| crystal | symmetry | functional | result |
|---|---|---|---|
| Ag3PtRh3O8 | C2/m | r²SCAN shifted to the HSE06 gap | static index of refraction (electronic only) 2.62; ε<sub>inf</sub> 6.87; RI at 589 nm 2.94; birefringence in the long-wavelength limit 0.173; birefringence at 589 nm 0.186; direct absorption edge (α = 1 μm⁻¹) 2.28 eV |
| orthorhombic ScTi<sub>3</sub>Ga<sub>4</sub> | Pmma | DFT (r2SCAN) | net magnetization 0.28 μB/atom |